At the r²SCAN level, a neutral indium-site vacancy in ordered In0.5Al0.5O (space group R-3m) (28-atom supercell, referenced to the pure elements) shows a formation energy of 2.8 eV.